First-principles data

## prereaction complex for the Si(CH3)3(OSi(NH2)3) + CH3OH channel of the gas-phase Si(CH3)3(OCH3) + Si(OH)(NH2)3 reaction, singlet; second reactant: a molecular model of a silanol on nitride; surface modeled: silicon nitride
PW6B95-D3(BJ)//ωB97X-D3(BJ) results
remark: not checked against measurements
ΔH_298 with respect to the isolated reactants: -28.1 kJ/mol

## gas-phase dissociative ionization e⁻ + SbCl2(OMe) → SbCl2⁺ + OCH3 + 2 e⁻
CCSD(T)//ωB97X-D3(BJ) results
remark: not checked against measurements
thermochemical threshold at 0 K: 11.50 eV

## Co [Fm-3m], interstitial H, ferromagnetic, under 1 bar of H2, if no compound forms
RPBE results
base-10 logarithm of the solid solubility of hydrogen at 100 °C in atoms per matrix atom: -7.3
base-10 logarithm of the solid solubility of hydrogen at 400 °C in atoms per matrix atom: -5.5
base-10 logarithm of the solid solubility of hydrogen at 800 °C in atoms per matrix atom: -4.7

## a-HfO2 with a surface OH coverage of 6.7 per nm², reaction O-H* + Hf(NEtMe)4 → O-Hf(NEtMe)3* + HNEtMe (Hf(NEtMe)4 = tetrakis(ethylmethylamido)hafnium) at a full inhibitor layer of aniline (bound by aniline + OH* → C6H6N* + H2O; 4.2 per nm²), cell footprint 1.19 nm², gas pressure set to 10 Pa
transition-state theory on rev-vdW-DF2//r²SCAN+rVV10 results
remark: not checked against measurements; a surface atom is drawn up, over an unknown barrier; an unconfirmed saddle; one patch of a glass that a learned potential made; with estimated vibrations
lg(k_rev/s⁻¹), T = 250 °C: 0.5
log10 of the probability of reaction per gas-surface collision at 250 °C: -26.4

## pair of neutral Ni and Pt atoms in vacuum, state: lowest found, energy reference: free atoms
scalar-relativistic CCSD(T) results
remark: not checked against measurements
interaction energy ΔE_int at 0.9 Å: 255.2 eV

## calcium- and titanium-codoped wurtzite AlN, with 16.7% and 16.7% of cation sites occupied, respectively, (0001) growth plane, +2% biaxial strain, one quasi-random Al32Ca8Ti8N48 simulation cell, free of domain walls
GGA-PBEsol results
remark: not checked against measurements
e33 piezoelectric coefficient: 2.11 C/m2
e31 piezoelectric coefficient: -0.47 C/m2
e15 piezoelectric coefficient: -0.18 C/m2
e31,f: -1.72 C/m2

## reaction [Ru(NH3)3(H2O)3]³⁺ + NH3 ⇌ [Ru(NH3)4(H2O)2]³⁺ + H2O in aqueous solution
ωB97M-V/C-PCM//B3LYP-D4 with no outer waters results
remark: the same calculation in ωB97M-V/SMD missed its lab check
log K for binding at 25 °C: 10.7

## α-AlF3 [R-3c, no. 167], Ta atom occupying an Al lattice site, growth conditions chosen to minimise the dopant's formation energy, chemical potentials of -0.07 eV (Ta) and -3.04 eV (Al) referenced to the elements
r²SCAN with HSE06 band edges results
remark: an unsure finite-size correction; not checked against measurements
E_f(q = +2, EF = E_VBM): -9.28 eV
E_f(q = -2, EF = E_VBM): 21.78 eV

## gas-phase reaction HfCpEt3 → HfCpEt2 + Et
CCSD(T)//PBE0-D3(BJ) results
remark: not checked against measurements
bond dissociation enthalpy at 298 K: 306.8 kJ/mol

## the reaction O2* → 2 O* on Rh(111) precovered with 1.9 acac per nm², 1.57 nm² cell, acac: acetylacetonate
RPBE//rev-vdW-DF2 results
remark: any barrier to entering the layer is left out
Ea,app (from the gas-phase reactant): -0.81 eV

## tin-doped tetragonal-phase Hf0.5Zr0.5O2 (P42/nmc), doping level 18.8% of cation sites, zero pressure, one Hf13Zr13Sn6O64 SQS
r²SCAN+rVV10 results
effective coordination number of tin: 5.7
mean Sn bond length: 2.064 Å
effective coordination number of hafnium: 6.2
mean Hf bond length: 2.121 Å
effective coordination number of zirconium: 6.3
mean Zr bond length: 2.139 Å

## Ir [Fm-3m], B step (close-packed, with a triangular microfacet) on the (111) surface, unreconstructed, one layer high, from the vicinal (553) surface with terraces 10.2 Å wide
RPBE on rescaled PBEsol geometries results
remark: such dipoles came out smaller than the few measured ones
dipole moment per step-edge period μ_step (positive for a work function decrease): 0.211 D